Computed values

Formula; Space group; Theory; Energy of mixing from Si3N4 and Sn3N4 in the P63/m structure [meV/atom]
Sn5SiN8; Pm; PBEsol; 67.40